Calculated properties

We ran r2SCAN with HSE06 band edges on a S-on-Zn antisite in 15R-zinc monosulfide (at (0, 0, 0), Wyckoff 3a) and found that its PL FWHM (300 K, hole capture, initial charge -1) is 0.52 eV. We ran r2SCAN with HSE06 band edges on Zn-site Li in ordered Mg0.8Zn0.2O in C2/m (remark: further charges may be stable) and found that its emission linewidth at 300 K for electron capture by the 0 charge state is 0.71 eV. When Ba-site K in Ba2O8Sn3 in C2/m is calculated with r2SCAN with HSE06 band edges, the emission linewidth at 300 K for electron capture by the 0 charge state is 0.67 eV. We ran r2SCAN with HSE06 band edges on Se-site F in Li8N2Se in I4_1md and found that its PL FWHM (300 K, hole capture, initial charge 0) is 0.50 eV. When O-site F in NO3PSr2 in Pnma (Wyck. 4c, x/a = 0.5, y/b = 0.25, z/c = 0.57) is calculated with r2SCAN with HSE06 band edges, the PL FWHM (300 K, hole capture, initial charge -1) is 0.80 eV. When O-site S in wurtzite beryllium monoxide is calculated with HSE06 (remark: further charges may be stable), the emission linewidth at 300 K for electron capture by the +1 charge state is 0.89 eV. We ran r2SCAN with HSE06 band edges on interstitial Ti in PdTiO4 in I41md (remark: further charges may be stable) and found that its PL FWHM (300 K, hole capture, initial charge +2) is 0.40 eV. When a Zn-on-Se antisite in MgSe3Zn2 in Cc (at (0.37, 0.24, 0.63), Wyckoff 4a) is calculated with r2SCAN with HSE06 band edges (remark: further charges may be stable), the PL FWHM (300 K, hole capture, initial charge +1) is 0.44 eV.